Calculated properties

Formula	System	Functional	Remark	Result
a-SiO2 (4.1 OH/nm²)	reaction C3H9Si* + H2 → C3H10Si + H* at a full inhibitor layer of hexamethyldisilazane (bound by SiMe3(NHSiMe3) + H* → SiC3H9* + SiC3H11N; 2.8 per nm²), supercell area 1.45 nm², p_gas = 10 Pa	transition-state theory on ωB97M-V//r2SCAN+rVV10	r2SCAN+rVV10 missed its lab check on layers' densities and losses; one patch of a glass that a learned potential made; the slab has a lower form	Arrhenius activation energy for reaction from the adsorbed state (250 °C) 2.60 eV; log10(k/s⁻¹) from the adsorbed state at 250 °C -15.9; decadic logarithm of the reverse reaction rate constant, k in s⁻¹, at 250 °C -4.2; log10 of the desorption rate constant of the gaseous product in s⁻¹ at 250 °C 12.8; lg of the reactive collision probability at the surface at 250 °C -27.6
amorphous Si3N4 with 4.3 NH2 and 4.3 NH per nm²	reaction N-H* + AlCl3 → N-AlCl2* + HCl, 1.16 nm² cell, gas at 10 Pa	transition-state theory on HSE06-D3(BJ)//r2SCAN+rVV10	r2SCAN+rVV10 missed its lab check on sticking probabilities; its edge-sharing tetrahedra may be unusually reactive; one patch of a glass that a learned potential made; the slab has a lower form	Arrhenius activation energy for reaction from the adsorbed state (250 °C) 1.13 eV; log10(k/s⁻¹) from the adsorbed state at 250 °C 1.5; lg of the reactive collision probability at the surface at 250 °C 0.0